{"formula": "Ca5SnS6", "sg": "C2/m, no. 12", "xc": "r²SCAN", "ε(0)": 18.2}
{"formula": "KFeS2", "sg": "C2/c, no. 15", "xc": "r2SCAN and HSE06", "ε(0)": 8.3}
{"formula": "1T-HfSe2", "sg": "P-3m1", "experiment": "static permittivity 38.2 (in the basal plane, infrared reflectivity)", "xc": "r2SCAN and r2SCAN+rVV10", "ε(0)": 31.2}
{"formula": "BaCuInF7", "sg": "C2/c, no. 15", "xc": "r2SCAN and HSE06", "ε(0)": 8.7}
{"formula": "Ba3Nb2VO9", "sg": "P-3m1", "xc": "r2SCAN+U and HSE06", "ε(0)": 26.9}
{"formula": "corundum-type Lu2S3", "xc": "r²SCAN", "ε(0)": 14.9}
{"formula": "CaAl2As2O7", "sg": "R32", "xc": "r²SCAN", "ε(0)": 7.0}
{"formula": "Ca5In2Sb6", "sg": "Pbam", "xc": "r2SCAN and r2SCAN+rVV10", "ε(0)": 19.6}
{"formula": "Cs2WSe4", "sg": "Pnma, no. 62", "xc": "r2SCAN and r2SCAN+rVV10", "ε(0)": 6.8}
{"formula": "Ge5Si11", "sg": "P1, no. 1", "xc": "r²SCAN", "ε(0)": 12.6}
{"formula": "CuNi2(PO4)2", "sg": "P-1", "xc": "r2SCAN+U and HSE06", "ε(0)": 6.6}
{"formula": "Ca2MgFe(CO3)4", "sg": "P-1, no. 2", "xc": "r2SCAN+U and HSE06", "ε(0)": 7.8}
{"formula": "MnAsO4·H2O", "sg": "C2/c, no. 15", "xc": "r2SCAN+U and HSE06", "ε(0)": 7.4}
{"formula": "Ba2CaIn2O6", "sg": "I4/mmm, no. 139", "xc": "r²SCAN", "ε(0)": 22.2}
{"formula": "SrYAgTe2Se", "sg": "Cmcm", "xc": "r2SCAN and r2SCAN+rVV10", "ε(0)": 16.1}
{"formula": "CuCoP2O7", "sg": "P1, no. 1", "xc": "r2SCAN+U and HSE06", "ε(0)": 10.3}
{"formula": "CsHoCoSe3", "sg": "Cmcm, no. 63", "xc": "r2SCAN+rVV10 and PBEsol+U", "ε(0)": 13.0}
{"formula": "Mg3Ni3PtO8", "sg": "R-3m", "xc": "r2SCAN+U and HSE06", "ε(0)": 9.4}
{"formula": "Bi2NiMnO6", "sg": "C2/c, no. 15", "xc": "r2SCAN+U and PBEsol+U", "ε(0)": 48.0}
{"formula": "monoclinic BiScO3", "xc": "r²SCAN", "ε(0)": 36.0}
{"formula": "BaCu2HfS4", "sg": "I222, no. 23", "xc": "r²SCAN", "ε(0)": 13.0}
{"formula": "SrAl2(P2O7)2", "sg": "P-1", "xc": "r²SCAN", "ε(0)": 8.8}
{"formula": "Ba3ZnB5O10(PO4)", "sg": "Pmn2_1, no. 31", "xc": "r²SCAN", "ε(0)": 8.7}
{"formula": "BaSrTeSe", "sg": "R3m, no. 160", "xc": "r2SCAN and r2SCAN+rVV10", "ε(0)": 11.0}